Simulation summary

- Mo(CH₂CHCHCH₂)₃ adsorbed on Mo(110) already carrying 11.4 O adatoms per square nanometre, cell cross-section 1.75 nm^2: RPBE//rev-vdW-DF2 (remark: the same calculation in rev-vdW-DF2 missed its lab check on clean surfaces; the layer has a lower arrangement that the search missed) adsorption energy, with more negative values meaning stronger binding -0.15 eV